DFT results

Q: What does r²SCAN+rVV10 give for the reaction Ru(PhEt)(Et-chd·H)* + H2 → RuH(PhEt)* + Et-chd·H2 on amorphous Al2O3 with 7.2 OH per nm², carrying the product of O-H* + Ru(PhEt)(Et-chd) → O-Ru(PhEt)(Et-chd·H)* (1.11 nm² cell) (remark: not checked against measurements; a higher saddle may lie on the way; a lower path may exist; its electronic state is in doubt; one patch of a glass that a learned potential made; the slab has a lower form)?
A: The reaction barrier from the adsorbed state is 1.49 eV and the TS energy relative to separated reactants is 1.39 eV.

Task: estimate the RPBE on r²SCAN geometries result for the recoil ejection of Cl from the surface of α-cristobalite SiO2(101) with 4.9 single silanols per nm², then modified (added HCl: 0.6 per nm²) (kick along the outward normal to the Cl atom, which has 1 Cl-Si bond to the surface and lies 1.59 Å below the highest atom, 1.63 nm² cell at 0 K) (remark: not checked against measurements).
Answer: rigid dissociation energy for loss of neutral Cl (no atoms relaxed) 4.67 eV

Q: What does one-shot HSE06 on r²SCAN+rVV10 orbitals and geometries give for a free-standing (01-11) film of 6 cation layers cut from hexagonal (P-3m1) La2O3 (indexed on a 3.9 × 3.9 × 6.1 Å cell, 2×1 cell, with 1 × (O replaced by 2 F) on each face per 55 Å² cell) (remark: not checked against measurements; the k-mesh can miss a band edge)?
A: The mean IE of the two faces is 6.60 eV, the electron affinity χ (two-surface average) is 1.11 eV and the calculated band gap (counting any surface states) is 5.49 eV.

Q: What does r2SCAN give for rock salt Al0.67Sc0.33N with compensating vacancies on 2.08% of the cation sites and compensating vacancies on 2.08% of the N sites (zero pressure, one Al$_{31}$Sc$_{16}$N$_{47}$ SQS)?
A: The cell length a is 4.231 Å.

Q: What does rev-vdW-DF2 give for dmpd adsorbed on Ru(10-11) (dmpd: 2,4-dimethylpentadienyl)?
A: The Bader charge on the adsorbate (net) is -0.64 e, the adsorbate-induced work function change, one adsorbate per 0.93 nm² is -1.17 eV and the maximum harmonic vibrational wavenumber of the adsorbate is 3051 1/cm.

Q: What does r²SCAN+rVV10 give for the reaction MeSH → SMe* + H* (by S-H scission, opening one of the surface's Si-N bonds; MeSH = methanethiol) on a-Si$_3$N$_4$ with 4.3 NH$_2$/nm² and 4.3 NH/nm² (cell footprint 1.16 nm²) (remark: not checked against measurements; its edge-sharing tetrahedra may be unusually reactive; one patch of a glass that a learned potential made; the slab has a lower form)?
A: The E(adsorbed products) − E(separated reactants) is -0.52 eV.

Task: estimate the RPBE//rev-vdW-DF2 result for the reaction MoH2(EtCp)2(g) + 4 CH3CH(CH3)OH(g) → Mo(s) + 4 CH3C(CH3)O(g) + 7 C2H4(g) (remark: this method missed its lab check, putting depositions too far uphill).
Answer: E$_{elec}$(products) − E$_{elec}$(reactants) 3.20 eV, Gibbs free energy of reaction at 200 °C and 1 bar partial pressure of each gas -2.53 eV, Gibbs free energy of reaction at 300 °C and 1 bar partial pressure of each gas -3.61 eV and Gibbs free energy of reaction at 400 °C and 1 bar partial pressure of each gas -4.68 eV

Task: estimate the r²SCAN+rVV10 result for the reaction Ru(dmbd)(CO)3 → Ru(dmbd)(CO)2* + CO* (Ru(dmbd)(CO)3 = tricarbonyl(2,3-dimethylbutadiene)ruthenium) on bare Pt(111) surface (cell footprint 1.07 nm²) (remark: its electronic state is in doubt).
Answer: Bader charge of the reacting Ru atom at the transition state 0.76 e and Bader charge of the reacting C atom at the transition state 1.04 e

Task: estimate the r²SCAN+rVV10//rev-vdW-DF2 result for the reaction Al(N(CH3)2)(Me-amd)* → Al(Me-amd)* + N(CH3)2* on Al-terminated RuAl(100) (Me-amd: N,N'-dimethylacetamidinate) (remark: this method puts whole depositions too far uphill).
Answer: ΔE of reaction with adsorbates at infinite separation 0.84 eV

Q: What does rev-vdW-DF2 give for Ag in place of one Ir atom 0.8 Å below the Si-terminated IrSi(011) surface (axes b < a < c)?
A: The h_Ag above the clean-surface top atomic plane is -0.22 Å, the Δr(Ag) relative to the lattice site is 0.64 Å, the minimum Ag–Si interatomic distance is 2.54 Å, the minimum Ag–Ir interatomic distance is 2.78 Å, the AIM atomic charge q_Ag is -0.09 e and the maximum atomic displacement d$_{max}$ in the host is 0.25 Å.

Q: What does PBE0-D3(BJ)//ωB97X-D3(BJ) give for the gas-phase dissociative ionization e⁻ + HfF4(C2H4) → HfF4⁺ + C2H4 + 2 e⁻ (remark: not checked against measurements)?
A: The reaction threshold energy from thermochemistry at 0 K is 14.20 eV.

Task: estimate the harmonic transition-state theory on r²SCAN+rVV10//rev-vdW-DF2 result for surface decomposition of CH$_3$N* to CH$_3$* + N* on the Si termination of NiSi$_2$(111) (remark: the same calculation in rev-vdW-DF2 missed its lab check on barriers).
Answer: log10 k$_f$(200 °C) in s⁻¹ -9.1, log10 k$_f$(300 °C) in s⁻¹ -5.1, log10 k$_f$(400 °C) in s⁻¹ -2.2 and log10 of the site-normalized backward rate constant in s⁻¹ at unit coverages, 300 °C -7.8

Task: estimate the RPBE//rev-vdW-DF2 result for CH$_3$C-covered Ni/Si-terminated NiSi(010) (b < a < c setting) (1.16 nm² of surface per periodic cell) (remark: not checked against measurements; the surface itself rearranges).
Answer: ΔE$_f$ per adsorbate at 5.2 nm^-2 vs. CH$_4$(g) and H$_2$(g), mean 2.39 eV, ΔE$_f$ per adsorbate at 6.9 nm^-2 vs. CH$_4$(g) and H$_2$(g), mean 2.59 eV, ΔE$_f$ per adsorbate at 7.8 nm^-2 vs. CH$_4$(g) and H$_2$(g), mean 2.73 eV, ΔE$_f$ per adsorbate at 8.7 nm^-2 vs. CH$_4$(g) and H$_2$(g), mean 2.88 eV and ΔE$_f$ per adsorbate at 11.3 nm^-2 vs. CH$_4$(g) and H$_2$(g), mean 3.59 eV

Q: What does LAK on r²SCAN geometries give for a Zn atom (bonded to 3 O and 1 H; to 4 O without the defect; 1.65 Å from the defect) at an O vacancy holding one H (charge -1; as H on metal; the missing O was bonded to 1 Ga and 2 Zn; nearest metals Zn at 2.0 Å, Zn at 2.0 Å, Ga at 2.1 Å, In at 2.6 Å and Ga at 3.3 Å) in In-Ga-Zn oxide (amorphous, 5:1:3 metal atomic ratio) (remark: such values missed their lab check; a learned potential made the glass; metals trap two of the electrons, and in HSE06 such forms are almost never as stable as charge +1)?
A: The QCC C_Q for Zn-67 is 19.7 MHz.

Task: estimate the LDA result for Be/O co-substituted wurtzite Al$_{0.75}$Sc$_{0.25}$N (2.08% of cation sites Be, 2.08% of anion sites O) (zero pressure, one Al$_{35}$Sc$_{12}$BeN$_{47}$O SQS) (remark: not checked against measurements).
Answer: cell length a 3.203 Å and cell length c 4.926 Å

Task: estimate the r2SCAN result for a Zn atom (bonded to 5 O; 3.78 Å from the defect) at interstitial H (charge -1; as a hydroxyl; nearest metals Ga at 2.5 Å, In at 2.6 Å, In at 2.8 Å, In at 2.8 Å and In at 3.1 Å) in a-InGaZnO$_4$ at a low density of 5.24 g/cm³ (remark: such values missed their lab check; a learned potential made the glass; metals trap two of the electrons, and in HSE06 such forms are almost never as stable as charge +1).
Answer: QCC C_Q for Zn-67 18.6 MHz and quadrupolar asymmetry parameter η$_Q$ 0.85

Q: What does LC-ωPBE-D3(BJ)/SMD//B3LYP-D4 give for HF-mediated Si–N bond cleavage in the Si(OH)$_3$-N(SiH$_3$)$_2$ cluster model of SiN_x in water (3 added explicit waters, c(etchant) = 1 mol/L, along the associative path) (remark: this method missed its lab check)?
A: The G$_{rel}$ of the reactant complex (RC) at 25 °C, with the infinitely separated reactants set to zero is 19.3 kJ mol⁻¹, the Gibbs energy change at 25 °C on going from the separated reactants to transition state 1 (Si-F formation accompanied by 2 H transfers) is 62.5 kJ mol⁻¹, the Gibbs energy change from the separated reactants to the first intermediate (adduct) at 25 °C is 46.1 kJ mol⁻¹, the TS2 free energy referenced to the free reactants (H-transfer step, T = 25 °C) is 61.2 kJ mol⁻¹, the relative free energy at 25 °C of the adduct formed as the second intermediate, with the sum of the isolated reactants set to zero is 17.7 kJ mol⁻¹ and the ΔG‡ for Si-N bond cleavage via TS3 measured from the separated reactants at 25 °C is 20.3 kJ mol⁻¹.

Task: estimate the DD-PBE0 result for an intact H$_2$ molecule in the interstitial space of amorphous In–Ga–Zn oxide (In/Ga/Zn = 1/1/4) (averaged over sites lining the voids) (remark: a learned potential made the glass; not checked against measurements).
Answer: smallest single-jump activation barrier for converting H$_2$ into one metal-coordinated H and one OH (q = 0) 0.42 eV and lowest activation barrier ΔE‡ for single-step H$_2$ migration (charge 0) 0.87 eV

Task: estimate the ωB97M(2)//PBE0-D3(BJ) result for the gas-phase reaction CF2CCHCCF → CF2CCCCF + H.
Answer: heat of reaction, ΔH, at 298 K 347.4 kJ mol⁻¹

Task: estimate the transition-state theory on r²SCAN+rVV10 result for the etch step (*Si)2(*SiH)SiF + HF(g) → (*Si)(*SiH)SiF2 + *SiH (HF breaking the Si-Si back bond; doped with As; As in place of a subsurface Si, two bonds from the site) on hydrogen-passivated Si(100)-2×1 surface with one hydrogen atom on each dimer atom (computational cell spanning 1.18 nm² in the surface plane) (remark: this method missed its lab check on barriers; a lower path may exist; a state is metallic, and so sensitive to the k-mesh; for very heavy doping, and the dopant's effect is uncertain by about 0.1 eV).
Answer: log10 of the reaction rate per free site in s⁻¹ from the gas phase at 1 Torr and 25 °C -15.5, log10 of the reaction rate per free site in s⁻¹ from the gas phase at 1 Torr and 250 °C -7.5, log10 of the reaction rate per free site in s⁻¹ from the gas phase at 1 Torr and 600 °C -3.1, log10 of the forward rate constant (s⁻¹) at 25 °C, starting from the adsorbed reactant -12.1, log10 of the forward rate constant (s⁻¹) at 250 °C, starting from the adsorbed reactant -1.6 and log10 of the forward rate constant (s⁻¹) at 600 °C, starting from the adsorbed reactant 4.0

Task: estimate the r2SCAN result for an interface-adjacent O vacancy for o-Hf$_{0.5}$Zr$_{0.5}$O$_2$(100) on a-SiO$_2$ (d = 1.8 Å from interface 1 into the orthorhombic Hf$_{0.5}$Zr$_{0.5}$O$_2$ layer, nearest neighbours 2 Hf, 1 Zr) (remark: one site in one model; the same calculation in HSE06 missed its lab check).
Answer: Fermi energy, from the orthorhombic Hf$_{0.5}$Zr$_{0.5}$O$_2$ VBM, at which charge states 0 and -2 are equally stable 4.33 eV

Q: What does CCSD(T)//ωB97X-D3(BJ) give for the gas-phase dissociation ZnMe(SMe) → ZnMe + SMe (remark: not checked against measurements)?
A: The D_0 is 3.48 eV.

Task: estimate the PBEsol result for copper hopping between interstitial positions in HfO$_2$ (hafnium dioxide) (Pca2$_1$) (path: the lowest for long-range travel along one line, charge +1) (remark: not checked against measurements).
Answer: lowest principal value of the migration dipole tensor, P$_{saddle}$ − ⟨P$_{ground}$⟩ with the ground state averaged over its orientations (positive when it dilates the lattice) -3.8 eV, middle eigenvalue of ΔP = P$_{saddle}$ − ⟨P$_{ground}$ state⟩, with ⟨ ⟩ the average over orientations (positive for lattice expansion) 1.0 eV and largest principal value of the saddle-point elastic dipole tensor relative to the orientationally averaged ground-state dipole tensor (positive for lattice expansion) 13.1 eV

Task: estimate the ωB97M-V//PBE0-D3(BJ) result for the gas-phase reaction GeH → Ge + H.
Answer: bond dissociation enthalpy (BDE) at 298 K 270.6 kJ mol⁻¹, reaction free energy at 298 K and 1 bar 248 kJ mol⁻¹, reaction free energy at 500 K and 1 bar 231 kJ mol⁻¹ and reaction free energy at 700 K and 1 bar 213 kJ mol⁻¹

Q: What does HSE06 on r²SCAN geometries give for an O atom (bonded to 1 In, 1 Ga and 2 Zn; to 1 In, 1 Ga and 1 Zn without the defect; 2.50 Å from the defect) at an O vacancy holding two H (charge 0; as two H on metals; the missing O was bonded to 1 In, 1 Ga and 1 Zn; nearest metals Zn at 1.5 Å, Ga at 2.0 Å, In at 2.2 Å, Ga at 2.8 Å and Zn at 3.7 Å) in In-Ga-Zn oxide (amorphous, 2:1:1 metal atomic ratio) (remark: such values missed their lab check; a learned potential made the glass)?
A: The NQCC C_Q for ¹⁷O is -3.04 MHz.

Q: What does harmonic transition-state theory on r²SCAN+rVV10//rev-vdW-DF2 give for the reaction Ti(cyclo[CCHCHCHCH])(N(CH3)2)3* → Ti(N(CH3)2)3* + cyclo[CCHCHCHCH]* on Al-terminated Al3Ti(110) (remark: the same calculation in rev-vdW-DF2 missed its lab check on barriers; the barrier may be too low, as DFT didn't follow the whole path)?
A: The log10 k$_f$(200 °C) in s⁻¹ is 7.5, the log10 k$_f$(300 °C) in s⁻¹ is 8.3, the log10 k$_f$(400 °C) in s⁻¹ is 8.8 and the log10 of the site-normalized backward rate constant in s⁻¹ at unit coverages, 300 °C is 3.5.

Task: estimate the r²SCAN+rVV10 result for HfO$_2$:Ti (6.25 cat%) in the monoclinic P21/c phase (polar-phase (111) in-plane lattice, ε$_∥$ = +2%, this phase in its lowest-energy epitaxial orientation, single quasirandom Hf$_{30}$Ti$_2$O$_{64}$ supercell) (remark: not checked against measurements).
Answer: shortest pseudocubic lattice parameter 4.915 Å, second-longest pseudocubic lattice parameter 5.085 Å and pseudocubic long-axis length 5.281 Å

Q: What does LDA give for polar orthorhombic (Pca21) ZrO2 with Cr on 12.5% of the cation sites and compensating vacancies on 3.12% of the O sites (stress-free, one quasi-random Zr28Cr4O62 cell, uniform polarization reversal with the polar and spacer layers swapping roles) (remark: the same calculation in r2SCAN+rVV10 missed its lab check; real films switch at far lower fields)?
A: The E$_c$ (intrinsic, max. path slope, forward) is 14.2 MV/cm and the intrinsic coercive field from the maximum slope of the switching path, backward is 8.4 MV/cm.

Q: What does r2SCAN give for wurtzite GaN with 8.33% Sr and 8.33% Ti on the cation sublattice (fully relaxed, single Ga$_{40}$Sr$_4$Ti$_4$N$_{48}$ SQS, single domain) (remark: not checked against measurements)?
A: The elastic constant C$_{11}$ is 289 GPa, the elastic constant C$_{12}$ is 127 GPa, the elastic constant C$_{13}$ is 102 GPa, the elastic constant C$_{33}$ is 305 GPa and the elastic constant C$_{44}$ is 78 GPa.

Q: What does r2SCAN give for an O atom (bonded to 1 In and 2 Ga; 2.25 Å from the defect) at interstitial H (charge +1; as a hydroxyl; nearest metals Ga at 2.4 Å, In at 2.7 Å, Ga at 2.8 Å, Ga at 3.0 Å and In at 3.2 Å) in a-InGaO (In:Ga = 2:1) (remark: such values missed their lab check; a learned potential made the glass)?
A: The NQCC C_Q for ¹⁷O is 6.18 MHz and the quadrupolar asymmetry parameter η$_Q$ is 0.20.

Task: estimate the r²SCAN+rVV10 with HSE06 band edges result for a silicon interstitial defect ($\mathrm{Si_{i}}$) in zinc blende gallium antimonide (remark: a lower state may be missing).
Answer: most positive stable charge state 2 e

Q: What does r2SCAN give for TiN (titanium mononitride) (Fm$\bar{3}$m) ((110)[1$\bar{1}$0] shear with a fixed superimposed hydrostatic pressure of 8 GPa, other stresses relaxed to their hydrostatic values, stress and strain in excess of the hydrostatic preload) (remark: past the first instability in r2SCAN)?
A: The enthalpy per atom relative to the unsheared state at a shear strain of 14% is 142.2 meV atom⁻¹, the enthalpy per atom relative to the unsheared state at a shear strain of 17.5% is 210.0 meV atom⁻¹, the enthalpy per atom relative to the unsheared state at a shear strain of 21% is 281.3 meV atom⁻¹, the enthalpy per atom relative to the unsheared state at a shear strain of 24.5% is 352.9 meV atom⁻¹ and the enthalpy per atom relative to the unsheared state at a shear strain of 28% is 422.7 meV atom⁻¹.